Within WC, MnCoZn<sub>6</sub> (No. 225) is found to have a magnetic moment of 0.41 μB/atom. FeCoNi2 (I4/mmm) was studied in PBEsol+SOC, where its magnetic moment equals 1.40 μB/atom.